Simulation summary

According to r²SCAN ΔSCF, V_Si-F_O in α-quartz SiO₂ (charge +1, atom: F with 1 Si at 1.58 Å, part of the defect) (remark: such values missed their lab check, which had only other elements) has a final-state component of the F 1s CLS (vs. F_O with q = +1) of 0.28 eV.
At the r²SCAN on r²SCAN+rVV10 geometries level, a C atom (bonded to 3 H and C) of intact adsorbed Si(nPr)(OMe)3 on hydroxyl-covered monoclinic HfO₂(-111) with OH densities of 2.3 nm⁻² (terminal) and 2.3 nm⁻² (bridging) (coverage 0.76 × 10¹⁴ cm⁻²) shows a C Bader charge (ground state) of -0.02 e, a Bader charge on C in the core-hole state, including the charge of the hole of -1.09 e and a Bader electron gain ΔN of the adsorbate in response to core ionization (overestimates the transferred charge) of 0.09.
At the LAK ΔSCF on r²SCAN geometries level, a Ga atom (neighbours O at 1.88, 1.92, 1.97 and 2.05 Å; H at 1.63 Å; nearest metal Zn at 2.97 Å; 1.63 Å from the defect) at an O vacancy holding one H (charge -1; as H on metal; the missing O was bonded to 2 Ga and 1 Zn; nearest metals In at 2.0 Å, In at 2.1 Å, In at 2.4 Å, Ga at 2.8 Å and Ga at 3.5 Å) in InGaZnO₄ in the amorphous phase (remark: not checked against measurements; a learned potential made the glass; it may ionize in a larger cell; metals trap two of the electrons, and in HSE06 such forms are almost never as stable as charge +1; without the cell's charged background, about 0.2 eV higher per unit of positive charge) shows a core-electron binding energy shift ΔCEBE of Ga 2p from the Ga mean in the defect-free film of -0.48 eV.
At the HSE06-D3//r²SCAN+rVV10 level, SiH₃Cl/Si(111):H, with each top-layer Si bonded to a single H (molecular adsorbate, areal density 0.87 nm⁻²) (remark: not checked against measurements) shows an E_ads (negative for stable adsorption) of -0.29 eV.
According to r²SCAN ΔSCF on r²SCAN+rVV10 geometries, a C atom (bonded to H, N and C, and to Ru of the surface; one of 2 alike) of intact adsorbed imidazole on uncovered (0001) face of ruthenium (coverage 0.99 × 10¹⁴ cm⁻²) (remark: not checked against measurements) has a core-level C 1s binding-energy shift (relative to C bonded to H, C and N in gaseous imidazole, 1.37 and 1.37 Å from its heavy neighbours, after adding the adsorbate-free surface's work function) of -0.88 eV, an initial-state part of the C 1s shift (relative to C bonded to H, C and N in gaseous imidazole, 1.37 and 1.37 Å from its heavy neighbours, after adding the adsorbate-free surface's work function) of 2.42 eV and a final-state (screening) part of the C 1s shift (relative to C bonded to H, C and N in gaseous imidazole, 1.37 and 1.37 Å from its heavy neighbours, after adding the adsorbate-free surface's work function) of -3.30 eV.
According to PBEsol, C on O's site in a stack of amorphous HfO2 and amorphous SiO2 between TiN(001) electrodes with 1.7 more O per nm² (at interface 1 (electrode/amorphous HfO₂), 2.1 Å from the electrode's outer plane, bonded to 2 Hf and 1 Ti, 8.6×10¹³ per cm²) (remark: one site in one model; includes a wider rearrangement of the stack; not checked against measurements) has a formation energy at the electrode Fermi level, referenced to graphite and molecular O₂ of 7.22 eV.
According to optB88-vdW//r²SCAN+rVV10, MoCl5 adsorbed on a full inhibitor layer of trimethoxy(phenyl)silane (bound by SiPh(OMe)3 → SiC9H13O3* + ½ H2; 1.3 per nm²) on clean (110) facet of Mo (supercell area of 1.54 nm²) (remark: not checked against measurements) has a molecular adsorption energy (negative if bound) of -3.61 eV.